Calculated properties

| formula | system | theory | remark | result |
|---|---|---|---|---|
| amorphous InGaZnO4 (cooled at 3 K/ps) | O atom (bonded to 4 In and 1 Zn; 2.58 Å from the defect) at an O vacancy (charge 0; the missing O was bonded to 2 In and 1 Ga; nearest metals Ga at 1.5 Å, In at 1.8 Å, In at 2.4 Å, Zn at 3.2 Å and Zn at 3.2 Å) | LAK on r2SCAN geometries | such values missed their lab check; a learned potential made the glass | nuclear quadrupole coupling constant C_Q of ¹⁷O -1.06 MHz |
| a-InGaZnO (In:Ga:Zn = 2:1:2) | O atom (bonded to 1 In and 3 Zn; 3.28 Å from the defect) at interstitial H (charge -1; as a hydroxyl; nearest metals Zn at 2.4 Å, Ga at 2.5 Å, Ga at 2.6 Å, In at 2.8 Å and Ga at 2.8 Å) | LAK on r2SCAN geometries | such values missed their lab check; a learned potential made the glass; the structure isn't a minimum in HSE06; it may ionize in a larger cell; metals trap two of the electrons, and in HSE06 such forms are almost never as stable as charge +1; includes a lasting rearrangement of the glass | nuclear quadrupole coupling constant C_Q of ¹⁷O -2.10 MHz |
| a-InGaZnO (In:Ga:Zn = 4:2:3) | O atom (bonded to 4 Zn; 3.87 Å from the defect) at interstitial H (charge -1; as a hydroxyl; nearest metals Zn at 2.4 Å, Ga at 2.5 Å, Zn at 3.0 Å, In at 3.2 Å and Ga at 3.3 Å) | DFT-r2SCAN | such values missed their lab check; a learned potential made the glass; it may ionize in a larger cell; metals trap two of the electrons, and in HSE06 such forms are almost never as stable as charge +1; includes a lasting rearrangement of the glass | nuclear quadrupole coupling constant C_Q of ¹⁷O 1.56 MHz; asymmetry parameter η of the electric field gradient tensor 0.59 |
| a-InGaZnO (In:Ga:Zn = 10:1:1) | O atom (bonded to 3 In and 1 Zn at 1.89 to 2.21 Å), non-defective cell, melt-quench realization 4 | r2SCAN with semicore states | such values missed their lab check; a learned potential made the glass | nuclear quadrupole coupling constant C_Q of ¹⁷O -0.56 MHz |
| amorphous Ga-Zn oxide (Ga:Zn = 5:1) | O atom (bonded to 3 Ga at 1.83 to 1.95 Å), defect-free, quenched sample 2 | HSE06 on r2SCAN geometries | such values missed their lab check; a learned potential made the glass | nuclear quadrupole coupling constant C_Q of ¹⁷O 4.55 MHz |
| a-InGaZnO (In:Ga:Zn = 2:1:3) | O atom (of a hydroxyl; neighbours Zn at 2.00 Å (which has 4 O), In at 2.14 Å (5 O), In at 2.15 Å (5 O); H at 0.980 Å; 0.98 Å from the defect) at an O vacancy holding two H (charge +2; as one H on metal and a hydroxyl; the missing O was bonded to 1 In and 3 Zn; nearest metals Zn at 1.7 Å, Zn at 2.2 Å, Zn at 2.2 Å, In at 2.5 Å and Zn at 3.0 Å) | HSE06 on r2SCAN geometries | such values missed their lab check; a learned potential made the glass | nuclear quadrupole coupling constant C_Q of ¹⁷O -5.46 MHz; asymmetry parameter η of the electric field gradient tensor 0.13 |
| amorphous In-Ga-Zn oxide (In:Ga:Zn = 2:2:1) | O atom (bonded to 2 In and 2 Ga at 1.99 to 2.31 Å), defect-free, quenched sample 5 | HSE06 on r2SCAN geometries | such values missed their lab check; a learned potential made the glass | nuclear quadrupole coupling constant C_Q of ¹⁷O 2.06 MHz |
| In-Zn-O in the amorphous phase (In:Zn at. ratio 1:3) | O atom (bonded to 2 In and 2 Zn at 2.01 to 2.16 Å), non-defective cell, melt-quench realization 3 | r2SCAN with semicore states | such values missed their lab check; a learned potential made the glass | nuclear quadrupole coupling constant C_Q of ¹⁷O -2.05 MHz |
| amorphous In-Ga-Zn oxide (In:Ga:Zn = 5:1:3) | O atom (bonded to 3 In at 2.04 to 2.12 Å), defect-free, quenched sample 2 | DFT-r2SCAN | such values missed their lab check; a learned potential made the glass | nuclear quadrupole coupling constant C_Q of ¹⁷O 4.78 MHz; asymmetry parameter η of the electric field gradient tensor 0.26 |
| a-InGaZnO (In:Ga:Zn = 1:2:1) | O atom (bonded to 2 In and 1 Ga at 1.86 to 2.17 Å), non-defective cell, melt-quench realization 3 | DFT-r2SCAN | such values missed their lab check; a learned potential made the glass | nuclear quadrupole coupling constant C_Q of ¹⁷O 3.75 MHz; asymmetry parameter η of the electric field gradient tensor 0.47 |
| In-Ga-O in the amorphous phase (In:Ga at. ratio 1:2) | O atom (bonded to 3 Ga at 1.84 to 1.96 Å) (the higher in coupling of 2 such), non-defective cell, melt-quench realization 2 | LAK on r2SCAN geometries | such values missed their lab check; a learned potential made the glass | nuclear quadrupole coupling constant C_Q of ¹⁷O 6.06 MHz |
| amorphous In-Ga oxide (In:Ga = 3:1) | O atom (bonded to 2 In and 2 Ga; 3.79 Å from the defect) at interstitial H (charge -1; as a hydroxyl; nearest metals Ga at 2.5 Å, Ga at 2.5 Å, In at 2.5 Å, In at 2.6 Å and In at 2.7 Å) | DFT-r2SCAN | such values missed their lab check; a learned potential made the glass; metals trap two of the electrons, and in HSE06 such forms are almost never as stable as charge +1 | nuclear quadrupole coupling constant C_Q of ¹⁷O -2.99 MHz; asymmetry parameter η of the electric field gradient tensor 0.80 |
| In-Ga-O in the amorphous phase (In:Ga at. ratio 1:5) | O atom (bonded to 1 In and 2 Ga at 1.83 to 2.18 Å), non-defective cell, melt-quench realization 2 | LAK on r2SCAN geometries | such values missed their lab check; a learned potential made the glass | nuclear quadrupole coupling constant C_Q of ¹⁷O 5.82 MHz |
| amorphous In-Ga-Zn oxide (In:Ga:Zn = 5:1:6) | O atom (bonded to 4 In at 2.13 to 2.56 Å), defect-free, quenched sample 1 | HSE06 on r2SCAN geometries | such values missed their lab check; a learned potential made the glass | nuclear quadrupole coupling constant C_Q of ¹⁷O 4.47 MHz |
| In-Zn-O in the amorphous phase (In:Zn at. ratio 2:1) | O atom (bonded to 4 In; 2.18 Å from the defect) at interstitial H (charge -1; as a hydroxyl; nearest metals Zn at 2.3 Å, Zn at 2.5 Å, In at 2.7 Å, In at 2.9 Å and In at 2.9 Å) | LAK on r2SCAN geometries | such values missed their lab check; a learned potential made the glass; it may ionize in a larger cell; metals trap two of the electrons, and in HSE06 such forms are almost never as stable as charge +1; includes a lasting rearrangement of the glass | nuclear quadrupole coupling constant C_Q of ¹⁷O 2.78 MHz |
| amorphous Ga2O3 | O atom (bonded to 3 Ga; 3.19 Å from the defect) at interstitial H (charge -1; as a hydroxyl; nearest metals Ga at 2.4 Å, Ga at 2.7 Å, Ga at 3.6 Å, Ga at 3.7 Å and Ga at 3.7 Å) | LAK on r2SCAN geometries | such values missed their lab check; a learned potential made the glass; metals trap two of the electrons, and in HSE06 such forms are almost never as stable as charge +1 | nuclear quadrupole coupling constant C_Q of ¹⁷O 4.69 MHz |
| a-InGaZnO (In:Ga:Zn = 1:3:2) | O atom (neighbours Ga at 1.88 Å (which has 3 O), Ga at 1.96 Å (4 O), In at 2.24 Å (6 O), In at 2.43 Å (6 O); 2.19 Å from the defect) at an O vacancy holding one H (charge +1; as H on metal; the missing O was bonded to 2 Ga and 1 Zn; nearest metals Ga at 1.7 Å, Zn at 1.9 Å, Ga at 2.1 Å, Ga at 2.9 Å and In at 3.5 Å) | LAK on r2SCAN geometries | such values missed their lab check; a learned potential made the glass | nuclear quadrupole coupling constant C_Q of ¹⁷O 1.93 MHz; asymmetry parameter η of the electric field gradient tensor 0.27 |
| a-InGaZnO (In:Ga:Zn = 1:3:6) | O atom (bonded to 1 In, 1 Ga and 1 Zn; 2.66 Å from the defect) at interstitial H (charge +1; as a hydroxyl; nearest metals Ga at 2.4 Å, In at 2.6 Å, In at 2.6 Å, Zn at 2.7 Å and Zn at 2.9 Å) | DFT-r2SCAN | such values missed their lab check; a learned potential made the glass | nuclear quadrupole coupling constant C_Q of ¹⁷O 5.04 MHz; asymmetry parameter η of the electric field gradient tensor 0.77 |
| amorphous In-Zn oxide (In:Zn = 1:2) | O atom (bonded to 1 In and 3 Zn at 1.97 to 2.12 Å), defect-free, quenched sample 1 | r2SCAN with semicore states | such values missed their lab check; a learned potential made the glass | nuclear quadrupole coupling constant C_Q of ¹⁷O -1.80 MHz |
| Ga-Zn-O in the amorphous phase (Ga:Zn at. ratio 2:1) | O atom (bonded to 2 Ga and 1 Zn; 1.71 Å from the defect) at interstitial H (charge -1; as a hydroxyl; nearest metals Zn at 2.4 Å, Zn at 2.5 Å, Zn at 2.6 Å, Zn at 2.8 Å and Ga at 2.8 Å) | HSE06 on r2SCAN geometries | such values missed their lab check; a learned potential made the glass; metals trap two of the electrons, and in HSE06 such forms are almost never as stable as charge +1; includes a lasting rearrangement of the glass | nuclear quadrupole coupling constant C_Q of ¹⁷O 4.30 MHz |
| a-InGaZnO (In:Ga:Zn = 3:1:2) | O atom (bonded to 2 In, 1 Ga and 1 Zn; 3.84 Å from the defect) at an O vacancy (charge +2; the missing O was bonded to 3 In and 1 Ga; nearest metals Ga at 2.2 Å, In at 2.3 Å, In at 2.4 Å, In at 2.5 Å and Zn at 3.2 Å) | LAK on r2SCAN geometries | such values missed their lab check; a learned potential made the glass | nuclear quadrupole coupling constant C_Q of ¹⁷O -2.06 MHz |
| amorphous In-Ga-Zn oxide (In:Ga:Zn = 1:1:2) | O atom (bonded to 1 Ga and 3 Zn; 3.19 Å from the defect) at interstitial H (charge -1; as a hydroxyl; nearest metals Zn at 2.4 Å, Zn at 2.5 Å, Zn at 2.6 Å, In at 2.8 Å and Zn at 3.1 Å) | DFT-r2SCAN | such values missed their lab check; a learned potential made the glass; it may ionize in a larger cell; metals trap two of the electrons, and in HSE06 such forms are almost never as stable as charge +1 | nuclear quadrupole coupling constant C_Q of ¹⁷O 3.96 MHz; asymmetry parameter η of the electric field gradient tensor 0.86 |
| a-InGaZnO (In:Ga:Zn = 3:1:1) | O atom (bonded to 4 In at 2.14 to 2.31 Å), non-defective cell, melt-quench realization 2 | HSE06 on r2SCAN geometries | such values missed their lab check; a learned potential made the glass | nuclear quadrupole coupling constant C_Q of ¹⁷O 1.79 MHz |
| amorphous In-Zn oxide (In:Zn = 1:1) | O atom (bonded to 2 In and 2 Zn; 3.35 Å from the defect) at interstitial H (charge -1; as a hydroxyl; nearest metals In at 2.6 Å, Zn at 2.6 Å, In at 2.6 Å, Zn at 2.7 Å and In at 2.9 Å) | HSE06 on r2SCAN geometries | such values missed their lab check; a learned potential made the glass; it may ionize in a larger cell; metals trap two of the electrons, and in HSE06 such forms are almost never as stable as charge +1; the sign means little, as η is near 1 | nuclear quadrupole coupling constant C_Q of ¹⁷O -1.28 MHz |